DFT results

According to r²SCAN, SnPdNi2 (Fm-3m, #225) has a color coordinate L* of 78, a color coordinate a* of 4, a b* value of 9 and a CIELAB chroma of 10. According to r2SCAN+U, MnCr2V3P6O24 (P1, #1) has a Mn 3d PDOS per atom integrated over occupied states of 5.1, an occupied Mn 3d band center relative to the valence band maximum of -1.92 eV, a Cr 3d PDOS per atom integrated over occupied states of 4.0, an occupied Cr 3d band center relative to the valence band maximum of -4.02 eV, a V 3d PDOS per atom integrated over occupied states of 3.0 and an occupied V 3d band center relative to the valence band maximum of -3.05 eV. According to r2SCAN+U, PaCrBi2O6 (P1, #1) has a m*_DOS (electrons) of 5.9 m_0, an effective density of states in the conduction band at 300 K of 3.6e+20 cm⁻³, an energy difference from the first conduction band to the next with the same spin of 0.04 eV, an effective mass of a hole (m*h) of 3.5 m_0, a mh* (DOS) of 9.2 m_0 and a hole effective density of states (Nv) at 300 K of 7e+20 cm⁻³. According to r²SCAN, CaSiO3 (P21/m) has a second-order elastic constant C11 of 145 GPa, a second-order elastic constant C12 of 42.0 GPa, a second-order elastic constant C13 of 78.5 GPa, a second-order elastic constant C22 of 222 GPa, a second-order elastic constant C23 of 56.0 GPa and a second-order elastic constant C33 of 146 GPa. According to r²SCAN, CaAu5Al2 (Immm) has an interband imaginary permittivity ε″ at 3 eV of 5.0 and an interband imaginary permittivity ε″ at 5 eV of 4.6. According to r2SCAN shifted to the HSE06 gap, Ag2ScAsSe4 (Imma) has a calculated onset–gap separation (E_onset − E_gap) of 0.89 eV, a lowest photon energy with direct absorption coefficient α_dir ≥ 10 μm⁻¹ of 1.67 eV, an optical absorption coefficient for vertical transitions at a wavelength of 589 nm of 42 per μm and a theoretical maximum power conversion efficiency of a 0.5 μm thick solar cell from direct absorption of 3.7 %. At the r²SCAN level, YAg2Cs3F9 (P-3m1, #164) shows a ρ × λ (worst axis) of 373 ×10⁻¹⁶ Ω m² and a degree of transport spin polarisation of -100 %. At the r²SCAN level, InLaCa (P3m1, #156) shows an interband imaginary permittivity ε″ at 3 eV of 8.7 and an interband imaginary permittivity ε″ at 5 eV of 3.7.